Relaxed structures from a DFT study of B on Zn's site in MgZnO2 (Pmc21)

They can include metastable forms and reference structures, such as a clean host or a free molecule. Learned potentials proposed many of the starting structures, and made any amorphous part.

A periodic cell (BMg16O32Zn15, charge +1), relaxed in r2SCAN with forces of up to 0.16 eV/Å left:
64
Lattice="-6.5291 5.614 5.1527 -6.5291 5.614 -5.1527 -6.5291 -5.614 5.1527" pbc="T T T"
Mg -6.467 4.712 -2.575
O -4.899 3.734 -1.976
O -8.114 3.785 -2.018
O -9.738 6.516 -1.984
Mg -6.527 0.946 -0.013
Mg -3.27 0.945 -0.014
Zn -4.898 3.741 0.019
Zn -8.143 3.757 -0.022
Mg -9.783 6.552 0.006
Zn -11.427 9.354 -0.025
Mg -13.038 0.984 0.084
Mg -9.817 0.986 0.086
Zn -11.428 3.739 0.058
O -8.156 1.869 0.592
O -4.898 1.855 0.598
O -13.066 4.669 0.614
O -9.791 4.67 0.615
O -6.528 4.756 0.561
O -11.428 7.466 0.561
O -13.044 10.33 0.618
O -11.429 1.869 0.99
B -11.425 1.871 2.528
Mg -6.532 -0.98 2.56
Mg -3.265 -0.98 2.562
Mg -9.859 -0.903 2.577
Zn -14.667 1.9 2.561
Zn -8.19 1.899 2.563
Zn -4.899 1.859 2.59
Mg -13.043 4.563 2.578
Mg -9.813 4.564 2.579
Mg -6.533 4.701 2.565
Zn -14.676 7.472 2.581
Zn -11.428 7.471 2.558
O -12.685 1.125 3.043
O -10.164 1.125 3.045
O -11.428 3.331 3.021
O -8.211 -1.829 3.134
O -4.898 3.763 3.135
O -4.899 -1.867 3.23
O -6.587 0.902 3.169
O -14.706 3.751 3.175
O -8.149 3.752 3.175
O -13.04 6.46 3.159
O -9.815 6.461 3.158
O -16.326 6.563 3.262
Zn -8.185 -1.857 5.129
Mg -13.013 1.01 5.095
Mg -9.843 1.011 5.097
Zn -11.428 3.689 5.118
Mg -6.544 0.937 5.159
Zn -14.721 3.752 5.171
Zn -8.135 3.753 5.171
O -8.169 -3.745 5.743
O -9.799 -0.857 5.716
O -14.666 1.85 5.722
O -8.189 1.85 5.723
O -13.029 4.668 5.714
O -9.826 4.668 5.715
O -11.429 1.865 5.794
O -16.34 4.717 5.77
Mg -9.792 -0.913 7.72
Zn -14.708 1.858 7.733
Zn -11.427 1.866 7.761
O -13.057 0.949 8.412

A periodic cell (BMg16O32Zn15, charge -1), relaxed in r2SCAN with forces of up to 0.36 eV/Å left:
64
Lattice="-6.5291 5.614 5.1527 -6.5291 5.614 -5.1527 -6.5291 -5.614 5.1527" pbc="T T T"
Mg -6.383 4.704 -2.562
O -4.856 3.637 -1.975
O -8.094 3.837 -2.023
O -9.629 6.594 -2.025
Mg -3.36 0.91 -0.1
Mg -6.564 0.94 -0.029
Zn -4.901 3.743 0.01
Zn -11.511 3.757 0.033
Zn -8.162 3.77 -0.04
Mg -9.758 6.556 -0.033
Zn -11.457 9.374 -0.028
Mg -9.877 1.022 0.293
O -11.412 7.473 0.532
O -8.145 1.911 0.574
O -4.936 1.852 0.561
O -13.138 4.717 0.573
O -9.835 4.655 0.576
O -6.543 4.741 0.568
O -13.079 10.345 0.626
O -11.619 1.92 0.989
Zn -14.526 2.044 2.433
B -12.224 2.037 2.444
Mg -3.242 -0.909 2.547
Mg -9.889 4.451 2.539
Mg -13.193 4.594 2.543
Zn -11.443 7.417 2.517
Mg -9.791 -0.974 2.605
Mg -6.549 -0.936 2.571
Zn -7.982 1.895 2.57
Zn -4.765 1.903 2.553
Mg -6.569 4.706 2.556
Zn -14.728 7.503 2.634
O -11.625 3.385 3.041
O -8.148 -1.943 3.1
O -4.946 3.791 3.137
O -9.86 6.363 3.085
O -4.889 -1.805 3.213
O -9.359 0.778 3.175
O -6.357 0.927 3.172
O -8.168 3.769 3.174
O -14.866 3.897 3.216
O -13.073 6.477 3.153
O -12.147 0.844 3.258
O -16.378 6.656 3.404
Mg -9.816 1 5.014
Zn -8.27 -1.811 5.087
Mg -12.939 0.994 5.105
Mg -6.557 0.977 5.133
Zn -11.489 3.682 5.114
Mg -6.636 -4.615 5.209
Zn -14.768 3.744 5.165
Zn -8.17 3.751 5.176
O -8.325 -3.712 5.535
O -14.632 1.83 5.709
O -13.077 4.677 5.73
O -9.868 4.665 5.704
O -9.858 -0.839 5.783
O -11.377 1.887 5.842
O -8.183 1.881 5.794
O -16.394 4.701 5.795
Zn -14.72 1.787 7.733
Mg -9.895 -0.784 7.77
Zn -11.432 1.927 7.792
O -13.04 0.934 8.392

A periodic cell (BMg40O80Zn39, charge +1), relaxed in r2SCAN:
160
Lattice="13.0582 0 0 6.5291 5.614 -10.3053 6.5291 11.228 5.1527" pbc="T T T"
O 8.162 7.475 -9.294
B 8.161 7.485 -7.757
Mg 6.588 4.718 -7.713
Mg 9.735 4.717 -7.715
Mg 13.048 4.659 -7.727
Mg 16.333 4.659 -7.727
Zn 11.395 7.515 -7.729
Zn 14.687 7.478 -7.715
Zn 17.981 7.513 -7.73
Mg 9.772 10.179 -7.723
Mg 19.607 10.18 -7.724
Mg 13.061 10.272 -7.715
Mg 16.319 10.271 -7.715
O 6.901 6.74 -7.25
O 9.422 6.74 -7.25
O 8.161 8.945 -7.274
O 13.004 6.538 -7.123
O 16.372 6.539 -7.124
O 11.423 9.358 -7.121
O 14.689 9.355 -7.126
O 17.958 9.357 -7.122
O 13.054 12.143 -7.115
O 16.324 12.142 -7.115
O 19.613 12.063 -7.132
O 22.824 12.063 -7.131
Zn 14.688 3.746 -5.15
Mg 6.585 6.619 -5.194
Mg 9.738 6.618 -5.194
Zn 8.165 9.304 -5.158
Mg 19.592 12.178 -5.157
Mg 22.85 12.179 -5.156
Zn 8.159 3.738 -5.131
Zn 4.897 3.753 -5.136
Zn 11.422 3.752 -5.136
Mg 13.048 6.562 -5.14
Mg 16.33 6.563 -5.139
Zn 11.442 9.362 -5.129
Zn 14.688 9.353 -5.136
Zn 17.939 9.361 -5.131
Mg 13.059 12.187 -5.142
Mg 16.324 12.186 -5.141
Zn 14.69 14.966 -5.139
Zn 17.948 14.973 -5.136
Zn 21.219 14.97 -5.147
Zn 24.493 14.973 -5.133
O 6.532 4.749 -4.595
O 9.787 4.748 -4.596
O 11.395 7.463 -4.596
O 14.689 7.463 -4.566
O 17.985 7.462 -4.598
O 9.767 10.288 -4.587
O 19.617 10.286 -4.59
O 11.421 13.088 -4.555
O 17.963 13.087 -4.556
O 21.22 13.085 -4.565
O 13.062 4.691 -4.529
O 16.315 4.692 -4.529
O 8.162 7.484 -4.502
O 13.059 10.312 -4.531
O 16.321 10.311 -4.533
O 14.692 13.091 -4.548
O 13.067 15.94 -4.518
O 16.315 15.939 -4.52
O 19.586 15.922 -4.541
O 22.854 15.921 -4.541
Zn 8.161 1.867 -2.553
Zn 11.435 1.863 -2.55
Zn 14.691 1.854 -2.589
Mg 13.065 4.642 -2.554
Mg 16.314 4.642 -2.554
Mg 6.529 4.677 -2.601
Mg 9.791 4.677 -2.601
Zn 11.417 7.479 -2.58
Zn 14.686 7.485 -2.567
Zn 17.959 7.479 -2.583
Mg 9.791 10.28 -2.588
Mg 13.056 10.278 -2.553
Mg 16.326 10.278 -2.555
Mg 19.591 10.28 -2.591
Zn 11.447 13.13 -2.562
Zn 14.695 13.099 -2.555
Zn 17.943 13.132 -2.563
Zn 21.224 13.104 -2.575
Zn 4.888 1.863 -2.548
Zn 8.159 7.497 -2.516
O 4.906 3.756 -1.986
O 8.16 3.764 -1.999
O 11.414 3.756 -1.989
O 6.524 6.533 -1.958
O 9.795 6.532 -1.957
O 13.053 6.522 -1.974
O 16.324 6.523 -1.975
O 8.162 9.393 -1.968
O 11.416 9.363 -1.99
O 14.691 9.366 -1.98
O 17.965 9.363 -1.992
O 9.808 12.161 -1.98
O 13.058 12.154 -1.953
O 16.33 12.154 -1.954
O 19.579 12.16 -1.982
O 11.471 15.044 -1.981
O 14.691 14.987 -1.968
O 17.91 15.044 -1.981
O 21.22 14.995 -1.986
O 14.689 3.714 -1.911
Mg 6.525 0.951 0.01
Mg 9.798 0.95 0.01
Zn 8.161 3.747 -0.001
Zn 4.916 3.751 -0.004
Zn 11.405 3.752 -0.007
Mg 6.528 6.573 0.015
Mg 9.795 6.572 0.017
Mg 13.056 6.556 0.007
Mg 16.324 6.556 0.006
Zn 8.163 9.379 0.03
Zn 11.42 9.354 0.014
Zn 14.693 9.351 0.012
Zn 17.964 9.355 0.011
Mg 9.802 12.186 -0.004
Mg 13.057 12.185 0.022
Mg 16.326 12.185 0.021
Mg 19.583 12.185 -0.007
Mg 3.24 0.973 0.094
Mg 13.083 0.973 0.094
Zn 14.689 3.729 0.065
O 4.887 1.865 0.614
O 8.162 1.858 0.602
O 11.436 1.865 0.613
O 3.262 4.668 0.62
O 6.532 4.695 0.618
O 9.79 4.694 0.618
O 13.059 4.667 0.619
O 8.161 7.486 0.595
O 11.434 7.469 0.602
O 14.691 7.46 0.585
O 17.947 7.47 0.6
O 9.802 10.327 0.635
O 13.058 10.307 0.609
O 16.326 10.307 0.61
O 19.581 10.327 0.635
O 11.423 13.102 0.609
O 14.692 13.095 0.607
O 17.961 13.101 0.608
O 21.221 13.088 0.592
Zn 4.876 7.46 2.587
Zn 8.159 7.489 2.588
Zn 11.444 7.46 2.589
Zn 14.69 7.46 2.57
Mg 6.525 10.285 2.613
Mg 9.797 10.285 2.613
Mg 13.057 10.258 2.584
Mg 16.324 10.259 2.586
O 11.427 9.349 3.18
O 14.69 9.341 3.166
O 17.954 9.348 3.181
O 8.161 9.372 3.185
O 13.053 12.137 3.192
O 16.327 12.138 3.191
O 9.771 12.165 3.271
O 19.61 12.166 3.27

A periodic cell (BMg16O32Zn15, charge +1), relaxed in HSE06 with forces of up to 0.19 eV/Å left:
64
Lattice="-6.5291 5.614 5.1527 -6.5291 5.614 -5.1527 -6.5291 -5.614 5.1527" pbc="T T T"
Mg -6.459 4.705 -2.581
O -4.898 3.726 -1.972
O -8.113 3.788 -2.016
O -9.737 6.522 -1.988
Mg -6.525 0.941 -0.015
Mg -3.273 0.942 -0.015
Zn -4.898 3.739 0.02
Zn -8.139 3.758 -0.022
Mg -9.78 6.551 0.005
Zn -11.428 9.349 -0.024
Mg -13.044 0.981 0.092
Mg -9.811 0.981 0.089
Zn -11.427 3.735 0.067
O -8.153 1.871 0.591
O -4.899 1.856 0.598
O -13.065 4.666 0.608
O -9.79 4.666 0.608
O -6.526 4.756 0.559
O -11.427 7.463 0.561
O -13.045 10.324 0.614
O -11.426 1.863 1.012
B -11.43 1.871 2.544
Mg -6.532 -0.976 2.561
Mg -3.265 -0.976 2.562
Mg -9.867 -0.909 2.572
Zn -14.674 1.913 2.554
Zn -8.183 1.912 2.555
Zn -4.899 1.864 2.587
Mg -13.051 4.56 2.571
Mg -9.803 4.56 2.571
Mg -6.53 4.706 2.566
Zn -14.677 7.475 2.579
Zn -11.427 7.467 2.556
O -12.691 1.125 3.037
O -10.165 1.128 3.034
O -11.427 3.329 3.025
O -8.213 -1.826 3.137
O -4.899 3.763 3.139
O -4.899 -1.866 3.239
O -6.589 0.908 3.166
O -14.71 3.753 3.175
O -8.144 3.753 3.175
O -13.04 6.459 3.155
O -9.815 6.459 3.154
O -16.33 6.57 3.261
Zn -8.187 -1.856 5.131
Mg -13.001 1.014 5.099
Mg -9.853 1.013 5.097
Zn -11.427 3.681 5.128
Mg -6.546 0.937 5.158
Zn -14.718 3.749 5.17
Zn -8.137 3.749 5.169
O -8.173 -3.743 5.743
O -9.8 -0.858 5.712
O -14.662 1.85 5.721
O -8.194 1.849 5.72
O -13.029 4.663 5.713
O -9.826 4.664 5.713
O -11.427 1.87 5.808
O -16.34 4.711 5.767
Mg -9.796 -0.908 7.719
Zn -14.706 1.861 7.733
Zn -11.428 1.875 7.765
O -13.054 0.956 8.416

A periodic cell (BMg16O32Zn15, net moment 1 μB), relaxed in HSE06 with forces of up to 0.11 eV/Å left:
64
Lattice="-6.5291 5.614 5.1527 -6.5291 5.614 -5.1527 -6.5291 -5.614 5.1527" pbc="T T T"
Mg -6.463 4.716 -2.577
O -4.898 3.737 -1.974
O -8.114 3.793 -2.017
O -9.742 6.524 -1.981
Mg -6.524 0.947 -0.014
Mg -3.272 0.946 -0.014
Zn -4.898 3.747 0.02
Zn -8.139 3.767 -0.023
Mg -9.781 6.554 0.008
Zn -11.427 9.358 -0.025
Mg -13.044 0.988 0.093
Mg -9.811 0.988 0.092
Zn -11.427 3.741 0.062
O -8.151 1.879 0.591
O -4.898 1.863 0.595
O -13.063 4.673 0.615
O -9.791 4.673 0.615
O -6.524 4.766 0.564
O -11.427 7.472 0.563
O -13.043 10.334 0.617
O -11.427 1.866 1.008
B -11.428 1.87 2.543
Mg -6.532 -0.969 2.562
Mg -3.265 -0.969 2.563
Mg -9.863 -0.897 2.575
Zn -14.679 1.91 2.559
Zn -8.175 1.909 2.559
Zn -4.899 1.865 2.59
Mg -13.048 4.564 2.575
Mg -9.806 4.565 2.575
Mg -6.531 4.712 2.567
Zn -14.678 7.478 2.582
Zn -11.428 7.472 2.56
O -12.681 1.128 3.042
O -10.174 1.129 3.04
O -11.427 3.324 3.022
O -8.212 -1.821 3.136
O -4.899 3.769 3.136
O -4.898 -1.862 3.233
O -6.584 0.909 3.172
O -14.71 3.757 3.173
O -8.144 3.757 3.173
O -13.04 6.46 3.158
O -9.815 6.46 3.158
O -16.331 6.571 3.265
Zn -8.186 -1.846 5.13
Mg -13.006 1.018 5.095
Mg -9.848 1.018 5.094
Zn -11.427 3.692 5.125
Mg -6.544 0.941 5.162
Zn -14.72 3.756 5.171
Zn -8.134 3.757 5.171
O -8.174 -3.734 5.744
O -9.802 -0.849 5.717
O -14.664 1.856 5.721
O -8.192 1.856 5.72
O -13.031 4.672 5.716
O -9.823 4.672 5.716
O -11.427 1.875 5.802
O -16.341 4.72 5.77
Mg -9.796 -0.903 7.721
Zn -14.706 1.864 7.735
Zn -11.427 1.876 7.762
O -13.053 0.957 8.419

A periodic cell (BMg16O32Zn15, charge -1), relaxed in HSE06 with forces of up to 0.20 eV/Å left:
64
Lattice="-6.5291 5.614 5.1527 -6.5291 5.614 -5.1527 -6.5291 -5.614 5.1527" pbc="T T T"
Mg -6.385 4.722 -2.566
O -4.863 3.64 -1.979
O -8.092 3.835 -2.023
O -9.646 6.595 -2.03
Mg -3.369 0.907 -0.1
Mg -6.564 0.935 -0.029
Zn -4.901 3.746 0.008
Zn -11.508 3.753 0.041
Zn -8.155 3.777 -0.04
Mg -9.756 6.56 -0.039
Zn -11.455 9.374 -0.023
Mg -9.867 1.013 0.283
O -11.412 7.474 0.536
O -8.144 1.914 0.571
O -4.941 1.856 0.562
O -13.129 4.724 0.567
O -9.831 4.658 0.572
O -6.537 4.747 0.572
O -13.081 10.342 0.621
O -11.607 1.916 0.995
B -12.21 2.042 2.435
Zn -14.548 2.062 2.424
Mg -3.241 -0.907 2.549
Mg -9.883 4.457 2.535
Mg -13.189 4.573 2.538
Zn -11.451 7.415 2.52
Mg -9.791 -0.971 2.609
Mg -6.544 -0.938 2.576
Zn -8.001 1.888 2.57
Zn -4.778 1.905 2.554
Mg -6.568 4.708 2.562
Zn -14.722 7.501 2.633
O -11.613 3.372 3.038
O -8.146 -1.941 3.101
O -4.948 3.792 3.144
O -9.866 6.368 3.083
O -4.886 -1.814 3.218
O -9.362 0.773 3.189
O -12.153 0.862 3.246
O -6.366 0.93 3.168
O -8.168 3.767 3.171
O -14.872 3.915 3.222
O -13.077 6.464 3.15
O -16.375 6.658 3.395
Mg -9.803 0.992 5.026
Zn -8.257 -1.815 5.087
Mg -12.939 1 5.094
Mg -6.555 0.98 5.13
Zn -11.487 3.67 5.111
Mg -6.641 -4.608 5.227
Zn -14.756 3.741 5.164
Zn -8.173 3.754 5.172
O -8.34 -3.713 5.528
O -14.633 1.828 5.715
O -13.068 4.674 5.734
O -9.872 4.661 5.702
O -9.853 -0.85 5.784
O -11.374 1.879 5.844
O -8.176 1.889 5.796
O -16.386 4.696 5.797
Zn -14.725 1.79 7.733
Mg -9.901 -0.785 7.771
Zn -11.437 1.918 7.794
O -13.05 0.934 8.401

A periodic cell (BMg16O32Zn15, charge +1), relaxed in DD-RSH-CAM:
64
Lattice="-6.5291 5.614 5.1527 -6.5291 5.614 -5.1527 -6.5291 -5.614 5.1527" pbc="T T T"
Mg -6.457 4.709 -2.588
O -4.899 3.735 -1.983
O -8.11 3.793 -2.018
O -9.739 6.528 -1.984
Mg -6.523 0.93 -0.014
Mg -3.274 0.93 -0.014
Zn -4.899 3.738 0.014
Zn -8.136 3.76 -0.024
Mg -9.779 6.547 0.001
Zn -11.428 9.349 -0.027
Mg -13.051 0.967 0.095
Mg -9.804 0.968 0.095
Zn -11.427 3.747 0.07
O -8.151 1.867 0.586
O -4.899 1.85 0.589
O -13.069 4.668 0.611
O -9.786 4.669 0.611
O -6.521 4.752 0.57
O -11.428 7.459 0.558
O -13.046 10.319 0.616
O -11.428 1.861 1.007
B -11.427 1.87 2.533
Mg -6.536 -0.963 2.57
Mg -3.261 -0.964 2.57
Mg -9.869 -0.906 2.564
Zn -14.677 1.918 2.55
Zn -8.18 1.918 2.55
Zn -4.899 1.865 2.582
Mg -13.057 4.57 2.563
Mg -9.797 4.569 2.563
Mg -6.528 4.71 2.574
Zn -14.681 7.475 2.583
Zn -11.427 7.462 2.558
O -12.68 1.135 3.037
O -10.174 1.135 3.037
O -11.428 3.32 3.021
O -8.216 -1.821 3.135
O -4.898 3.766 3.134
O -4.899 -1.86 3.233
O -6.588 0.915 3.168
O -14.708 3.76 3.168
O -8.147 3.76 3.168
O -13.041 6.46 3.159
O -9.814 6.46 3.159
O -16.333 6.569 3.268
Zn -8.19 -1.854 5.129
Mg -13.001 1.002 5.104
Mg -9.854 1.002 5.105
Zn -11.427 3.679 5.138
Mg -6.547 0.933 5.153
Zn -14.712 3.747 5.167
Zn -8.144 3.747 5.167
O -8.175 -3.747 5.739
O -9.805 -0.863 5.722
O -14.66 1.845 5.717
O -8.194 1.845 5.717
O -13.031 4.662 5.725
O -9.825 4.662 5.725
O -11.428 1.861 5.803
O -16.338 4.705 5.768
Mg -9.798 -0.904 7.726
Zn -14.703 1.861 7.735
Zn -11.427 1.878 7.765
O -13.051 0.955 8.42

A periodic cell (BMg16O32Zn15, charge -1), relaxed in DD-RSH-CAM with forces of up to 0.33 eV/Å left:
64
Lattice="-6.5291 5.614 5.1527 -6.5291 5.614 -5.1527 -6.5291 -5.614 5.1527" pbc="T T T"
Mg -6.448 4.712 -2.596
O -4.883 3.749 -1.985
O -8.108 3.827 -2.017
O -9.772 6.525 -1.963
Mg -3.302 0.925 -0.046
Mg -6.536 0.952 0.001
Zn -11.461 3.816 -0.003
Zn -8.135 3.772 -0.022
Zn -4.879 3.76 0.013
Mg -9.782 6.551 0.013
Zn -11.432 9.358 -0.019
Mg -9.807 0.978 0.172
O -6.515 4.775 0.545
O -8.147 1.896 0.59
O -4.901 1.864 0.575
O -13.091 4.703 0.61
O -9.81 4.667 0.601
O -11.421 7.47 0.571
O -13.053 10.333 0.616
O -11.563 1.89 0.995
B -11.858 2.086 2.361
Zn -14.802 1.952 2.523
Mg -9.814 4.549 2.547
Mg -6.543 4.685 2.543
Mg -6.539 -0.956 2.582
Mg -9.785 -0.944 2.588
Mg -3.253 -0.945 2.567
Zn -8.151 1.845 2.598
Zn -4.902 1.873 2.573
Mg -16.359 4.74 2.616
Mg -13.131 4.663 2.559
Zn -14.703 7.505 2.616
Zn -11.434 7.473 2.566
O -11.569 3.335 2.915
O -12.73 1.2 2.985
O -8.162 -1.902 3.136
O -4.917 3.77 3.141
O -9.83 6.432 3.139
O -4.892 -1.865 3.18
O -9.704 0.873 3.167
O -6.499 0.9 3.192
O -14.739 3.782 3.169
O -8.157 3.751 3.157
O -13.062 6.501 3.184
O -16.349 6.585 3.329
Zn -8.205 -1.848 5.121
Mg -12.989 1.019 5.086
Mg -9.775 0.958 5.087
Mg -6.592 -4.673 5.174
Mg -6.54 0.962 5.157
Zn -11.444 3.702 5.228
Zn -8.15 3.744 5.156
Zn -14.72 3.753 5.171
O -8.212 -3.752 5.719
O -14.653 1.844 5.694
O -13.052 4.687 5.742
O -9.824 4.676 5.727
O -9.796 -0.882 5.794
O -11.39 1.852 5.764
O -8.165 1.868 5.768
O -16.348 4.703 5.774
Zn -14.701 1.818 7.714
Zn -11.425 1.857 7.747
O -13.049 0.918 8.381

A periodic cell (BMg16O32Zn15, net moment 1 μB), relaxed in DD-RSH-CAM with forces of up to 0.25 eV/Å left:
64
Lattice="-6.5291 5.614 5.1527 -6.5291 5.614 -5.1527 -6.5291 -5.614 5.1527" pbc="T T T"
Mg -6.455 4.717 -2.582
O -4.898 3.737 -1.979
O -8.112 3.8 -2.022
O -9.741 6.531 -1.977
Mg -6.523 0.935 -0.012
Mg -3.273 0.935 -0.012
Zn -4.899 3.747 0.018
Zn -8.138 3.77 -0.024
Mg -9.78 6.549 0.007
Zn -11.428 9.357 -0.024
Mg -13.052 0.974 0.097
Mg -9.803 0.974 0.097
Zn -11.427 3.749 0.067
O -8.15 1.876 0.584
O -4.898 1.858 0.587
O -13.065 4.675 0.617
O -9.789 4.674 0.616
O -6.523 4.761 0.571
O -11.427 7.466 0.558
O -13.044 10.329 0.621
O -11.427 1.861 1.009
B -11.428 1.864 2.544
Mg -6.532 -0.956 2.567
Mg -3.264 -0.956 2.567
Mg -9.87 -0.897 2.569
Zn -14.682 1.919 2.552
Zn -8.172 1.918 2.551
Zn -4.899 1.866 2.585
Mg -13.057 4.572 2.568
Mg -9.797 4.572 2.568
Mg -6.528 4.72 2.571
Zn -14.681 7.477 2.58
Zn -11.427 7.467 2.559
O -12.684 1.134 3.046
O -10.171 1.135 3.044
O -11.427 3.321 3.017
O -8.214 -1.814 3.131
O -4.899 3.773 3.133
O -4.898 -1.857 3.231
O -6.585 0.917 3.176
O -14.712 3.764 3.168
O -8.143 3.763 3.167
O -13.041 6.461 3.164
O -9.814 6.46 3.164
O -16.335 6.573 3.273
Zn -8.187 -1.844 5.129
Mg -12.998 1.008 5.105
Mg -9.857 1.007 5.104
Zn -11.427 3.688 5.134
Mg -6.545 0.936 5.159
Zn -14.717 3.757 5.168
Zn -8.137 3.757 5.168
O -8.176 -3.737 5.737
O -9.804 -0.854 5.723
O -14.66 1.852 5.712
O -8.195 1.851 5.712
O -13.032 4.669 5.724
O -9.822 4.668 5.723
O -11.427 1.872 5.801
O -16.34 4.714 5.773
Mg -9.798 -0.895 7.724
Zn -14.703 1.863 7.734
Zn -11.427 1.88 7.761
O -13.048 0.959 8.426
